At the r2SCAN+D4 level, SiSe in No. 36 shows an atomic volume of 24.6 Å³ per atom.
According to r2SCAN meta-GGA, ScFe6Al6 in No. 71 has an atomic volume of 13.7 Å³ per atom.